- MoAg (R-3m): EAM (force field) bulk modulus 130 GPa
- Ba3GeSe4 (Pm-3m): DFT (PBEsol) bulk modulus 43 GPa
- SbTe2I (Pmma): PET-MAD-S 1.6 (machine-learned potential) bulk modulus 22 GPa
- YGaSi (P-62m): SevenNet-l3i5 (machine-learned potential) bulk modulus 70 GPa
- FeSi-type RuSi: PET-MAD-S 1.6 (machine-learned potential) bulk modulus 162 GPa
- GeSSe (P3m1): MACE-MPA-0+D3(BJ) (machine-learned potential) bulk modulus 44 GPa
- Au: PET-OMat-S (machine-learned potential) bulk modulus 131 GPa [measured: bulk modulus = 167 GPa]
- willemite-II Si3N4 (I-43d): non-SCC DFTB (tight binding) bulk modulus 346 GPa [measured: Si3N4 (phase not stated): bulk modulus = 235 GPa (ceramic)]
- Be3ZnS2Te2 (R3m): MACE-MPA-0 (machine-learned potential) bulk modulus 65 GPa
- Cd4ZnS2Te3 (R3m): Stillinger-Weber (force field) bulk modulus 49 GPa
- AlScO3 (Pm-3m): DFT (PBEsol) bulk modulus 214 GPa [measured: AlScO3 (orthorhombic perovskite, Pnma): bulk modulus = 232 GPa (298 K)]
- FeNiGe2 (Pmc21): PET-OMat-S (machine-learned potential) bulk modulus 131 GPa
- HfMoN2 (P-6m2): DFT (PBEsol) bulk modulus 314 GPa
- zinc-blende AlN: TPSS bulk modulus 201 GPa [measured: AlN (wurtzite, P63mc): bulk modulus = 210 GPa (derived from measured elastic constants)]
- GeS (R3m): DFT-LDA bulk modulus 57 GPa [measured: GeS (alpha-SnS type, Pnma): bulk modulus = 40.7 GPa]
- AuS (P63mc): DFT (PBEsol) bulk modulus 85 GPa
- NaYF4 (R-3m): DFT (PBE) bulk modulus 50 GPa
- CaAg4PSb (R3m): PET-MAD-S 1.6 (machine-learned potential) bulk modulus 61 GPa
- bcc Cu: EAM (force field) bulk modulus 126 GPa [measured: Cu (fcc, Fm-3m): bulk modulus = 137 GPa (298 K)]
- L10 AuPd (P4/mmm): MACE-MPA-0 (machine-learned potential) bulk modulus 140 GPa
- chalcopyrite CuGaTe2: DFT (PBEsol) bulk modulus 56 GPa [measured: bulk modulus = 44 GPa (chalcopyrite)]
- TaNbC2 (P-6m2): PET-MAD-S 1.6 (machine-learned potential) bulk modulus 245 GPa
- InGaSe2 (P63mc): PET-MAD-S 1.6+D3(BJ) (machine-learned potential) bulk modulus 30 GPa
- HfTiN2 (P4/mmm): rev-vdW-DF2 bulk modulus 274 GPa
- GaAl7P8 (Pm): PET-MAD-S 1.6 (machine-learned potential) bulk modulus 81 GPa
- Ge3C5 (P-43m): PET-OMat-S (machine-learned potential) bulk modulus 201 GPa
- MgCdHgO3 (Cmc21): PET-OMat-S (machine-learned potential) bulk modulus 92 GPa
- InGaAs2 (P-4m2), lattice parameters set to InGaSb2 values: MACE-MPA-0 (machine-learned potential) bulk modulus 21 GPa
- HgZn4S4Se (R3m): MACE-MPA-0 (machine-learned potential) bulk modulus 61 GPa
- Nb (Im-3m): CHGNet 0.3.0 (machine-learned potential) bulk modulus 132 GPa [measured: bulk modulus = 170.3 GPa (bcc)]
- NiCoPtAl3 (P4mm): PET-OMat-S (machine-learned potential) bulk modulus 171 GPa
- BaBSiH (P3m1): PET-OMat-S (machine-learned potential) bulk modulus 58 GPa